Compound; Space group; System; Functional; Remark; Result
zinc blende indium(III) phosphide; F-43m, no. 216; (v(P)–H(i)) defect complex, charge 0, C2v symmetry, atom: the defect's H, with 2 In as neighbours; r2SCAN meta-GGA; "the cell may be too small; may depend on the cell's size and k-points"; "on-site IFC along the stiffest principal axis (rest of the lattice fixed) 3.19 eV/Å²; on-site IFC (intermediate axis, other atoms fixed) 1.64 eV/Å²; on-site IFC (softest axis, other atoms fixed) 1.30 eV/Å²; H − D isotopic difference in harmonic zero-point vibrational energy (ZPVE) 39 meV"
beta-silicon carbide; -; (B(C)–B(Si)) defect complex, 3C polytype, charge -1, C3v symmetry, atom: the defect's B nearest to C, with 3 C and 1 B as neighbours; r2SCAN meta-GGA; -; "on-site IFC along the stiffest principal axis (rest of the lattice fixed) 16.7 eV/Å²; on-site IFC (intermediate axis, other atoms fixed) 16.7 eV/Å²; on-site IFC (softest axis, other atoms fixed) 12.6 eV/Å²"
monoclinic hafnium dioxide; P21/c, no. 14; (Mg(Hf)–S(O)) defect complex, charge +4, at a 3-fold site of O, C1 symmetry, atom: the defect's S, with 3 O, 1 Mg and 4 Hf as neighbours; r2SCAN meta-GGA; -; "on-site IFC along the stiffest principal axis (rest of the lattice fixed) 53.7 eV/Å²; on-site IFC (intermediate axis, other atoms fixed) 44.2 eV/Å²; on-site IFC (softest axis, other atoms fixed) 35.3 eV/Å²"
sapphire (aluminium oxide); -; (C(O)–Cu(i)) defect complex, charge 0, C1 symmetry, atom: the defect's C, with 4 Al and 1 Cu as neighbours; r2SCAN meta-GGA; -; "on-site IFC along the stiffest principal axis (rest of the lattice fixed) 34.9 eV/Å²; on-site IFC (intermediate axis, other atoms fixed) 29.6 eV/Å²; on-site IFC (softest axis, other atoms fixed) 20.2 eV/Å²"
hexagonal gallium(III) nitride; -; (P(N)–F(i)) defect complex, charge +3, C1 symmetry, atom: the defect's P, with 2 N and 5 Ga as neighbours; r2SCAN meta-GGA; the structure may be metastable in r2SCAN; "on-site IFC along the stiffest principal axis (rest of the lattice fixed) 30.4 eV/Å²; on-site IFC (intermediate axis, other atoms fixed) 26.1 eV/Å²; on-site IFC (softest axis, other atoms fixed) 20.5 eV/Å²"